[DFT-r2SCAN] tetragonal Sr₂Au₃GaGe₄ [P4̄m2]: magnitude of the Ga quadrupole coupling constant = 23.8 MHz, highest zero-field quadrupole resonance frequency of the Ga nuclei = 11.9 MHz
[DFT-r2SCAN] orthorhombic CaRuGa₂ [Pnma]: magnitude of the Ru quadrupole coupling constant = 72.4 MHz, highest zero-field quadrupole resonance frequency of the Ru nuclei = 19.7 MHz, gallium electric field gradient (Vzz) = 12.5 ×10²¹ V/m², quadrupole asymmetry parameter for gallium = 0.49, magnitude of the Ga quadrupole coupling constant = 51.8 MHz, highest zero-field quadrupole resonance frequency of the Ga nuclei = 26.9 MHz